DFT results

When RhClIBr (C2) is calculated with MACE-MPA-0+D3(BJ) (machine-learned potential), the enthalpy of formation is -0.7 eV per atom.